DFT results

Q: What does GGA-PBEsol give for LaPdCd₂ in Cmcm, orthorhombic (r2SCAN structure, axes a < c < b)?
A: The average Fermi velocity is 5.12 ×10⁵ m/s.

Task: estimate the r2SCAN meta-GGA result for Zr₅Sb₃S in P6₃/mcm, hexagonal (r2SCAN structure).
Answer: average Fermi velocity 3.94 ×10⁵ m/s

Q: What does GGA-PBEsol give for LiPd in P6̄m2, hexagonal (r2SCAN structure)?
A: The average Fermi velocity is 8.59 ×10⁵ m/s.

Q: What does LAK give for L21 ScPt₂Sn (r2SCAN structure) (remark: the lattice has imaginary phonons at 295 K in one or more functionals)?
A: The average Fermi velocity is 7.42 ×10⁵ m/s.

Task: estimate the HSE06 hybrid DFT result for Lu₃Ir₂Ge₃ in Cmcm, orthorhombic (r2SCAN structure, axes a < b < c).
Answer: average Fermi velocity 6.04 ×10⁵ m/s

Task: estimate the LAK result for epsilon1-Cu3Ge in Pmmn (r2SCAN structure, axes a < c < b).
Answer: average Fermi velocity 9.72 ×10⁵ m/s

Task: estimate the r2SCAN meta-GGA result for NiSi in Pmmn, orthorhombic (r2SCAN structure, axes a < b < c).
Answer: average Fermi velocity 7.14 ×10⁵ m/s

Q: What does GGA-PBEsol give for 211 MAX phase V₂AlC (r2SCAN structure)?
A: The average Fermi velocity is 3.81 ×10⁵ m/s.

Task: estimate the r2SCAN meta-GGA result for cubic perovskite ScRh₃B (r2SCAN structure).
Answer: average Fermi velocity 3.43 ×10⁵ m/s

Task: estimate the GGA-PBEsol result for Sr₂N in R3̄m, rhombohedral (r2SCAN structure) (remark: without dispersion, so weakly bound layers or chains may lie too far apart).
Answer: average Fermi velocity 4.72 ×10⁵ m/s

Task: estimate the GGA-PBEsol result for TiCuSi in Pnma, orthorhombic (r2SCAN structure, axes b < a < c).
Answer: average Fermi velocity 2.45 ×10⁵ m/s

Q: What does LAK give for Pt₃Ge in I4/mcm, tetragonal (r2SCAN structure) (remark: the lattice has imaginary phonons at 295 K in one or more functionals)?
A: The average Fermi velocity is 4.00 ×10⁵ m/s.

Task: estimate the r2SCAN meta-GGA result for YMgTl in P-62m (r2SCAN structure).
Answer: average Fermi velocity 4.74 ×10⁵ m/s

Task: estimate the HSE06 hybrid DFT result for BaPdAs in P6̄m2, hexagonal (r2SCAN structure) (remark: without dispersion, so weakly bound layers or chains may lie too far apart).
Answer: average Fermi velocity 8.38 ×10⁵ m/s

Task: estimate the GGA-PBEsol result for YCuIn in P-62m (r2SCAN structure).
Answer: average Fermi velocity 5.15 ×10⁵ m/s

Q: What does r2SCAN meta-GGA give for ZrSi2-type HfGe₂ (r2SCAN structure, axes c < a < b)?
A: The average Fermi velocity is 6.81 ×10⁵ m/s.

Q: What does r2SCAN meta-GGA give for Hf6PtAl2 in P-62m (r2SCAN structure)?
A: The average Fermi velocity is 4.37 ×10⁵ m/s.

Task: estimate the r2SCAN meta-GGA result for NaSn₂As₂ in R3̄m, rhombohedral (r2SCAN structure) (remark: without dispersion, so weakly bound layers or chains may lie too far apart).
Answer: average Fermi velocity 5.11 ×10⁵ m/s

Q: What does LAK give for Zr₅CuBi₃ in P6₃/mcm, hexagonal (r2SCAN structure)?
A: The average Fermi velocity is 4.10 ×10⁵ m/s.

Q: What does LAK give for Cd₃In in Pm3̄m, cubic (r2SCAN structure) (remark: the lattice has imaginary phonons at 295 K in one or more functionals)?
A: The average Fermi velocity is 16.0 ×10⁵ m/s.

Task: estimate the GGA-PBEsol result for CrB-type HfNi (r2SCAN structure, axes a < c < b).
Answer: average Fermi velocity 4.16 ×10⁵ m/s

Task: estimate the LAK result for LaPt4In in F-43m (r2SCAN structure).
Answer: average Fermi velocity 4.16 ×10⁵ m/s

Task: estimate the LAK result for ScRhGe in Pnma, orthorhombic (r2SCAN structure, axes b < a < c).
Answer: average Fermi velocity 3.83 ×10⁵ m/s

Q: What does r2SCAN + spin-orbit coupling give for YRhB₄ in Pbam, orthorhombic (r2SCAN structure, axes c < a < b)?
A: The average Fermi velocity is 3.96 ×10⁵ m/s.

Q: What does HSE06 hybrid DFT give for LaNiGa₂ in Cmmm, orthorhombic (r2SCAN structure, axes a < c < b)?
A: The average Fermi velocity is 5.59 ×10⁵ m/s.

Q: What does LAK give for SrHg in Pm3̄m, cubic (r2SCAN structure)?
A: The average Fermi velocity is 8.16 ×10⁵ m/s.

Task: estimate the GGA-PBEsol result for Ni₂AuSn₄ in R3̄m, rhombohedral (r2SCAN structure).
Answer: average Fermi velocity 8.15 ×10⁵ m/s

Task: estimate the r2SCAN + spin-orbit coupling result for CaNi₄Sn₂ in I4/mcm, tetragonal (r2SCAN structure).
Answer: average Fermi velocity 3.77 ×10⁵ m/s

Q: What does r2SCAN meta-GGA give for La3ZrSb5 in P63/mcm (r2SCAN structure) (remark: without dispersion, so weakly bound layers or chains may lie too far apart)?
A: The average Fermi velocity is 6.73 ×10⁵ m/s.

Task: estimate the LAK result for YAl₂Si₂ in P3̄m1, trigonal (r2SCAN structure).
Answer: average Fermi velocity 7.95 ×10⁵ m/s

Task: estimate the r2SCAN + spin-orbit coupling result for epsilon-AuSn₂ (r2SCAN structure, axes a < b < c).
Answer: average Fermi velocity 5.63 ×10⁵ m/s

Q: What does r2SCAN meta-GGA give for PdHg in P2₁3, cubic (r2SCAN structure)?
A: The average Fermi velocity is 7.15 ×10⁵ m/s.